Computed values

Formula, Space group, System, Theory, Calculated band-gap energy [eV]
orthorhombic barium calcium silicide (BaCaSi), No. 62, "(100)-oriented surface, 4.2 Å thick film", HISS+SOC, 0.63
rhombohedral Pt-Ag-Cu-Al compound PtAgCu₅Al, No. 160, "(112̄0)-oriented surface, 8.3 Å thick film", DFT (r2SCAN), 0.00
tetragonal BaBiS₂F, No. 129, "(101)-oriented surface, 11.8 Å thick film", HISS, 1.07
CdHgS2, -, "(100) film, about 10 Å thick ({110} on the underlying cubic axes)", hybrid DFT (HSE06), 1.91
cubic Ca-La-Cu-Ga compound CaLaCuGa, No. 216, "(110)-oriented surface, 7.7 Å thick film", DFT-LDA, 0.00
Ta-Au-Ag compound TaAuAg, -, "(110) thin film, film thickness ~8 Å", DFT (r2SCAN), 0.00
rhombohedral nickel cadmium oxide (Ni₃CdO₇), No. 148, -, DD-RSH-CAM, 3.09
monoclinic Cd₃S₂Se, No. 9, "(010)-oriented surface, 10.9 Å thick film", hybrid DFT (HSE06), 2.27